Calculated properties

r2SCAN predicts that an O atom (bonded to 2 In and 1 Ga; 3.20 Å from the defect) at interstitial H (charge +1; as a hydroxyl; nearest metals Ga at 2.4 Å, Zn at 2.5 Å, Zn at 2.6 Å, Zn at 3.1 Å and Ga at 3.2 Å) in amorphous phase of In-Ga-Zn-O with 5:1:3 cation stoichiometry (remark: such values missed their lab check; a learned potential made the glass; includes a lasting rearrangement of the glass) has a nuclear quadrupole coupling constant C_Q of ¹⁷O of 4.68 MHz and a ηQ of 0.15. r2SCAN gives an O atom (bonded to 2 In and 1 Zn; 2.77 Å from the defect) at an O vacancy holding one H (charge +1; as H on metal; the missing O was bonded to 2 In and 1 Ga; nearest metals Ga at 1.9 Å, In at 2.3 Å, In at 2.6 Å, Zn at 2.8 Å and In at 3.1 Å) in InGaZnO₄ quenched into the amorphous state at 270 K ps⁻¹ (remark: such values missed their lab check; a learned potential made the glass) a nuclear quadrupole coupling constant C_Q of ¹⁷O of 5.68 MHz and a ηQ of 0.49. HSE06 on r²SCAN geometries predicts that an O atom (bonded to 2 Ga and 1 Zn; 3.29 Å from the defect) at an O vacancy (charge +2; the missing O was bonded to 2 Ga and 1 Zn; nearest metals Zn at 2.7 Å, Ga at 2.7 Å, Ga at 3.1 Å, Zn at 3.7 Å and Ga at 3.8 Å) in non-crystalline Ga-Zn oxide of metal composition Ga:Zn = 1:1 (remark: such values missed their lab check; a learned potential made the glass) has a nuclear quadrupole coupling constant C_Q of ¹⁷O of 6.54 MHz. HSE06 on r²SCAN geometries gives an O atom (bonded to 3 In and 1 Zn; 3.00 Å from the defect) at interstitial H (charge -1; as H on metal; nearest metals Zn at 1.7 Å, In at 1.9 Å, Zn at 2.5 Å, Ga at 3.0 Å and In at 3.1 Å) in amorphous In-Ga-Zn oxide (In:Ga:Zn = 3:1:1) (remark: such values missed their lab check; a learned potential made the glass; usually not the lowest form at this charge) a nuclear quadrupole coupling constant C_Q of ¹⁷O of -1.98 MHz. r2SCAN gives an O atom (bonded to 3 Ga; 3.98 Å from the defect) at an O vacancy (charge +2; the missing O was bonded to 3 Ga; nearest metals Ga at 2.2 Å, Ga at 2.3 Å, Ga at 2.7 Å, Ga at 3.3 Å and Ga at 3.8 Å) in amorphous Ga2O3 (remark: such values missed their lab check; a learned potential made the glass) a nuclear quadrupole coupling constant C_Q of ¹⁷O of 4.13 MHz and a ηQ of 0.31. HSE06 on r²SCAN geometries predicts that an O atom (bonded to 1 In, 1 Ga and 2 Zn; 3.57 Å from the defect) at interstitial H (charge +1; as a hydroxyl; nearest metals Ga at 2.4 Å, In at 2.4 Å, In at 2.7 Å, Zn at 2.8 Å and Zn at 3.0 Å) in amorphous phase of In-Ga-Zn-O with 2:1:2 cation stoichiometry (remark: such values missed their lab check; a learned potential made the glass) has a nuclear quadrupole coupling constant C_Q of ¹⁷O of -1.61 MHz. r2SCAN predicts that an O atom (bonded to 3 In and 1 Zn; 3.76 Å from the defect) at interstitial H (charge -1; as H on metal; nearest metals Zn at 1.6 Å, Zn at 1.7 Å, Ga at 3.1 Å, In at 3.3 Å and In at 3.3 Å) in amorphous phase of In-Ga-Zn-O with 3:1:2 cation stoichiometry (remark: such values missed their lab check; a learned potential made the glass; usually not the lowest form at this charge) has a nuclear quadrupole coupling constant C_Q of ¹⁷O of 1.41 MHz and a ηQ of 0.74. HSE06 on r²SCAN geometries gives an O atom (bonded to 2 Ga and 1 Zn; 2.81 Å from the defect) at an O vacancy holding one H (charge -1; as H on metal; the missing O was bonded to 3 Ga; nearest metals Ga at 1.8 Å, Ga at 2.4 Å, Ga at 2.5 Å, Ga at 2.6 Å and Zn at 3.0 Å) in non-crystalline Ga-Zn oxide of metal composition Ga:Zn = 2:1 (remark: such values missed their lab check; a learned potential made the glass; metals trap two of the electrons, and in HSE06 such forms are almost never as stable as charge +1) a nuclear quadrupole coupling constant C_Q of ¹⁷O of 5.67 MHz. LAK on r²SCAN geometries predicts that an O atom (bonded to 3 In; 3.53 Å from the defect) at an O vacancy holding two H (charge 0; as two H on metals; the missing O was bonded to 3 In and 1 Zn; nearest metals In at 2.0 Å, In at 2.2 Å, In at 2.3 Å, Zn at 3.1 Å and Ga at 3.6 Å) in amorphous phase of In-Ga-Zn-O with 2:1:1 cation stoichiometry (remark: such values missed their lab check; a learned potential made the glass) has a nuclear quadrupole coupling constant C_Q of ¹⁷O of 2.96 MHz. LAK on r²SCAN geometries gives an O atom (of a hydroxyl; neighbours Ga at 1.97 Å (which has 6 O), In at 2.21 Å (5 O), In at 2.63 Å (5 O); H at 0.992 Å; 0.99 Å from the defect) at interstitial H (charge -1; as a hydroxyl; nearest metals Ga at 2.4 Å, Ga at 2.4 Å, In at 2.5 Å, In at 2.6 Å and Ga at 3.0 Å) in non-crystalline In-Ga oxide of metal composition In:Ga = 1:5 (remark: such values missed their lab check; a learned potential made the glass; metals trap two of the electrons, and in HSE06 such forms are almost never as stable as charge +1) a nuclear quadrupole coupling constant C_Q of ¹⁷O of -4.32 MHz and a ηQ of 0.40. r2SCAN gives an O atom (bonded to 3 In and 1 Zn; 3.58 Å from the defect) at an O vacancy holding one H (charge -1; as H on metal; the missing O was bonded to 2 In and 1 Ga; nearest metals Ga at 2.0 Å, In at 2.7 Å, In at 3.0 Å, In at 3.1 Å and In at 3.4 Å) in amorphous phase of In-Ga-Zn-O with 10:1:1 cation stoichiometry (remark: such values missed their lab check; a learned potential made the glass; it may ionize in a larger cell; metals trap two of the electrons, and in HSE06 such forms are almost never as stable as charge +1; includes a lasting rearrangement of the glass) a nuclear quadrupole coupling constant C_Q of ¹⁷O of 3.55 MHz and a ηQ of 0.05. LAK on r²SCAN geometries predicts that an O atom (bonded to 3 In; 3.36 Å from the defect) at interstitial H (charge +1; as a hydroxyl; nearest metals In at 2.5 Å, In at 2.7 Å, In at 2.7 Å, In at 2.7 Å and Zn at 2.7 Å) in amorphous phase of In-Ga-Zn-O with 2:2:1 cation stoichiometry (remark: such values missed their lab check; a learned potential made the glass; includes a lasting rearrangement of the glass) has a nuclear quadrupole coupling constant C_Q of ¹⁷O of 2.76 MHz. LAK on r²SCAN geometries gives an O atom (bonded to 2 In, 1 Ga and 1 Zn; to 2 In and 1 Zn without the defect; 3.06 Å from the defect) at an O vacancy holding two H (charge +2; as one H on metal and a hydroxyl; the missing O was bonded to 4 In; nearest metals In at 2.1 Å, In at 2.3 Å, In at 2.6 Å, In at 2.6 Å and In at 3.3 Å) in amorphous phase of In-Ga-Zn-O with 4:2:3 cation stoichiometry (remark: such values missed their lab check; a learned potential made the glass; the sign means little, as η is near 1) a nuclear quadrupole coupling constant C_Q of ¹⁷O of -1.94 MHz. LAK on r²SCAN geometries predicts that an O atom (bonded to 1 In, 1 Ga and 2 Zn; 2.93 Å from the defect) at an O vacancy holding one H (charge +1; as H on metal; the missing O was bonded to 1 In, 1 Ga and 1 Zn; nearest metals Zn at 1.7 Å, Ga at 2.0 Å, In at 2.6 Å, Ga at 3.1 Å and Ga at 3.2 Å) in amorphous phase of In-Ga-Zn-O with 1:3:2 cation stoichiometry (remark: such values missed their lab check; a learned potential made the glass) has a nuclear quadrupole coupling constant C_Q of ¹⁷O of -2.32 MHz. HSE06 on r²SCAN geometries gives an O atom (bonded to 2 Ga and 1 Zn; to 1 Ga and 2 Zn without the defect; 3.41 Å from the defect) at interstitial H (charge -1; as a hydroxyl; nearest metals Ga at 2.4 Å, Ga at 2.4 Å, Zn at 2.9 Å, Ga at 2.9 Å and Ga at 3.3 Å) in non-crystalline Ga-Zn oxide of metal composition Ga:Zn = 5:1 (remark: such values missed their lab check; a learned potential made the glass; metals trap two of the electrons, and in HSE06 such forms are almost never as stable as charge +1) a nuclear quadrupole coupling constant C_Q of ¹⁷O of 5.25 MHz. LAK on r²SCAN geometries predicts that an O atom (bonded to 2 In and 1 Ga; 1.89 Å from the defect) at interstitial H (charge +1; as a hydroxyl; nearest metals In at 2.4 Å, Ga at 2.6 Å, In at 2.7 Å, In at 2.9 Å and Ga at 3.2 Å) in non-crystalline In-Ga oxide of metal composition In:Ga = 3:1 (remark: such values missed their lab check; a learned potential made the glass) has a nuclear quadrupole coupling constant C_Q of ¹⁷O of 2.58 MHz. r2SCAN gives an O atom (bonded to 1 In, 1 Ga and 2 Zn; 3.09 Å from the defect) at interstitial H (charge -1; as H on metal; nearest metals Ga at 1.6 Å, Zn at 2.1 Å, Ga at 2.7 Å, Ga at 3.1 Å and Ga at 3.2 Å) in amorphous In-Ga-Zn oxide (In:Ga:Zn = 1:2:1) (remark: such values missed their lab check; a learned potential made the glass; usually not the lowest form at this charge; includes a lasting rearrangement of the glass) a nuclear quadrupole coupling constant C_Q of ¹⁷O of -1.88 MHz and a ηQ of 0.81. LAK on r²SCAN geometries predicts that an O atom (bonded to 1 Ga and 3 Zn; 2.48 Å from the defect) at an O vacancy (charge +2; the missing O was bonded to 2 In and 1 Ga; nearest metals In at 2.2 Å, Ga at 2.5 Å, Zn at 3.2 Å, Zn at 3.3 Å and In at 3.3 Å) in amorphous In-Ga-Zn oxide (In:Ga:Zn = 5:1:6) (remark: such values missed their lab check; a learned potential made the glass; includes a lasting rearrangement of the glass) has a nuclear quadrupole coupling constant C_Q of ¹⁷O of 3.46 MHz. r2SCAN predicts that an O atom (bonded to 1 Ga and 2 Zn; 2.99 Å from the defect) at an O vacancy (charge +2; the missing O was bonded to 1 In and 2 Zn; nearest metals In at 2.3 Å, Zn at 2.6 Å, Zn at 2.9 Å, Zn at 2.9 Å and Zn at 3.1 Å) in amorphous phase of In-Ga-Zn-O with 1:3:6 cation stoichiometry (remark: such values missed their lab check; a learned potential made the glass) has a nuclear quadrupole coupling constant C_Q of ¹⁷O of 5.56 MHz and a ηQ of 0.31. HSE06 on r²SCAN geometries predicts that an O atom (bonded to 1 In and 3 Zn; 2.63 Å from the defect) at an O vacancy (charge 0; the missing O was bonded to 1 In and 3 Zn; nearest metals In at 1.3 Å, Zn at 1.7 Å, Zn at 2.4 Å, Zn at 2.6 Å and Zn at 3.5 Å) in non-crystalline In-Zn oxide of metal composition In:Zn = 1:2 (remark: such values missed their lab check; a learned potential made the glass) has a nuclear quadrupole coupling constant C_Q of ¹⁷O of -0.79 MHz. HSE06 on r²SCAN geometries predicts that an O atom (bonded to 1 In and 3 Zn; 3.68 Å from the defect) at an O vacancy holding one H (charge -1; as H on metal; the missing O was bonded to 2 Ga and 1 Zn; nearest metals Ga at 1.8 Å, Zn at 1.9 Å, Ga at 2.7 Å, Ga at 3.1 Å and Ga at 3.4 Å) in amorphous phase of In-Ga-Zn-O with 1:1:4 cation stoichiometry (remark: such values missed their lab check; a learned potential made the glass; it may ionize in a larger cell; metals trap two of the electrons, and in HSE06 such forms are almost never as stable as charge +1) has a nuclear quadrupole coupling constant C_Q of ¹⁷O of 3.46 MHz. LAK on r²SCAN geometries predicts that an O atom (bonded to 1 Ga and 3 Zn at 1.93 to 2.04 Å) in amorphous phase of In-Ga-Zn-O with 1:1:2 cation stoichiometry (defect-free, quenched sample 2) (remark: such values missed their lab check; a learned potential made the glass) has a nuclear quadrupole coupling constant C_Q of ¹⁷O of 2.46 MHz. LAK on r²SCAN geometries gives an O atom (bonded to 3 In and 1 Zn at 1.97 to 2.30 Å) in non-crystalline In-Zn oxide of metal composition In:Zn = 1:1 (defect-free, quenched sample 4) (remark: such values missed their lab check; a learned potential made the glass; the sign means little, as η is near 1) a nuclear quadrupole coupling constant C_Q of ¹⁷O of -1.72 MHz. r2SCAN predicts that an O atom (bonded to 2 In and 1 Ga; 3.64 Å from the defect) at an O vacancy (charge 0; the missing O was bonded to 1 In and 1 Ga; nearest metals Ga at 1.6 Å, In at 1.7 Å, Ga at 2.8 Å, Zn at 3.0 Å and Ga at 3.7 Å) in amorphous phase of In-Ga-Zn-O with 1:4:1 cation stoichiometry (remark: such values missed their lab check; a learned potential made the glass) has a nuclear quadrupole coupling constant C_Q of ¹⁷O of 5.14 MHz and a ηQ of 0.32. r2SCAN gives an O atom (bonded to 1 In, 1 Ga and 2 Zn; 3.34 Å from the defect) at an O vacancy holding two H (charge +2; as one H on metal and a hydroxyl; the missing O was bonded to 1 In and 3 Zn; nearest metals Zn at 1.7 Å, Zn at 2.2 Å, Zn at 2.2 Å, In at 2.5 Å and Zn at 3.0 Å) in amorphous phase of In-Ga-Zn-O with 2:1:3 cation stoichiometry (remark: such values missed their lab check; a learned potential made the glass) a nuclear quadrupole coupling constant C_Q of ¹⁷O of 4.13 MHz and a ηQ of 0.25. r2SCAN gives an O atom (bonded to 1 In and 2 Ga; 2.93 Å from the defect) at an O vacancy holding one H (charge +1; as H on metal; the missing O was bonded to 1 In and 2 Ga; nearest metals Ga at 2.1 Å, Ga at 2.5 Å, In at 3.1 Å, Ga at 3.2 Å and Ga at 3.6 Å) in non-crystalline In-Ga oxide of metal composition In:Ga = 2:1 (remark: such values missed their lab check; a learned potential made the glass) a nuclear quadrupole coupling constant C_Q of ¹⁷O of 6.91 MHz and a ηQ of 0.15.